{"compound": "solid Cu(tfac)2", "system": "molecular crystal, SG P-1, 1 f.u./primitive cell", "method": "r2SCAN+rVV10//rev-vdW-DF2", "remark": "the same calculation in rev-vdW-DF2 missed its lab check on differences between like compounds; melting and decomposition are ignored; a very soft mode may overstate the entropy and pressure", "base-10 logarithm of the vapor pressure in Pa at 125 °C": -0.5, "base-10 logarithm of the vapor pressure in Pa at 175 °C": 1.6}
{"compound": "reaction HCOOH* → HCO* + OH* on Rh(211) precovered with 1.7 hfac per nm²", "system": "1.78 nm² cell, hfac: hexafluoroacetylacetonate", "method": "harmonic transition-state theory on r2SCAN+rVV10//rev-vdW-DF2", "remark": "the same calculation in rev-vdW-DF2 missed its lab check on clean surfaces' barriers; the layer has a lower arrangement that the search missed; the search may have missed a lower arrangement of the layer; the slab's lower magnetic state isn't used", "log10 of the forward rate constant in s⁻¹ at 200 °C": 4.7, "log10 of the forward rate constant in s⁻¹ at 300 °C": 6.1, "log10 of the forward rate constant in s⁻¹ at 400 °C": 7.0, "log10 of the backward rate constant in site⁻¹ s⁻¹ at 300 °C and unit coverages": 1.1}
{"compound": "gaseous Hf(vinyl)(NMe2)3", "system": "name: tris(dimethylamido)(vinyl)hafnium", "method": "G0W0@ωB97X-D3(BJ)//ωB97X-D3(BJ)", "remark": "not checked against measurements", "BE of occupied level 13 (levels counted from the highest, degeneracies grouped) [eV]": 19.8, "BE of occupied level 14 (levels counted from the highest, degeneracies grouped) [eV]": 22.8, "BE of occupied level 15 (levels counted from the highest, degeneracies grouped) [eV]": 27.0, "BE of occupied level 16 (levels counted from the highest, degeneracies grouped) [eV]": 39.2}
{"compound": "amorphous In-Ga-O with In:Ga = 2:1", "system": "Ga atom (bonded to 4 O; 3.58 Å from the defect) at interstitial H (charge -1; as H on metal; nearest metals Ga at 1.7 Å, In at 1.9 Å, In at 2.9 Å, In at 3.2 Å and Ga at 3.6 Å)", "method": "DFT-r2SCAN", "remark": "not checked against measurements; a learned potential made the glass; usually not the lowest form at this charge; without the cell's charged background, about 0.2 eV higher per unit of positive charge; with the core hole its sign may differ", "initial-state Ga 1s binding energy relative to the average for gallium in the defect-free film [eV]": 0.20, "initial-state Ga 1s core-level binding energy shift relative to the same atom in the defect-free structure [eV]": -0.06}
{"compound": "a single Nb adatom on bare NiSi(010), in the setting Pnma, whose b is the shortest axis", "method": "transition-state theory on rev-vdW-DF2 with r2SCAN+rVV10's prefactor", "remark": "the same calculation in r2SCAN+rVV10 missed its lab check on barriers; the adatom is only metastable, as it can enter the surface; the thin slab distorts; the surface is metastable, as it has a lower form", "surface-diffusion hop rate per path, lowest-barrier direction, 25 °C [s⁻¹]": 1.5e-21, "surface-diffusion hop rate per path, lowest-barrier direction, 100 °C [s⁻¹]": 8.5e-15, "surface-diffusion hop rate per path, lowest-barrier direction, 250 °C [s⁻¹]": 4.4e-07, "surface-diffusion hop rate per path, lowest-barrier direction, 400 °C [s⁻¹]": 0.0083}
{"compound": "Ru(dmpd)2 adsorbed on Ru(10-15) precovered with 1.2 dmpd per nm²", "system": "1.69 nm² cell, dmpd: 2,4-dimethylpentadienyl", "method": "rev-vdW-DF2", "remark": "an adsorbed state may be short-lived", "adsorbate net charge from Bader charge analysis [e]": -0.96, "ΔΦ_ads [eV]": -0.30, "maximum harmonic vibrational wavenumber of the adsorbate [1/cm]": 3052}
{"compound": "isolated slab with 4 metal-atom layers built from bulk ferroelectric Pca21 HfO2 in the (101) orientation", "system": "polar axis [001], coverage of 3 H2O per 36 Å² on each face, with 1 H⁺ per 36 Å² shifted from the positive face to the negative face", "method": "r2SCAN+rVV10", "remark": "not checked against measurements; the bare film is only metastable", "ΔE per cell for H2O uptake by the bare film (ΔE < 0 is favorable) [eV]": -10.424}
{"compound": "magnesium- and hafnium-codoped wurtzite AlN, with 16.7% and 16.7% of cation sites occupied, respectively", "system": "(0001)-oriented film at -2% epitaxial strain, biaxial, one Al32Mg8Hf8N48 special quasirandom structure, uniform switching through the hexagonal layered (h-BN-type) phase", "method": "HSE06 on r2SCAN+rVV10 geometries", "remark": "not checked against measurements", "transition-state energy for polarization switching, relative to the initial polar state [meV per formula unit]": 401.1}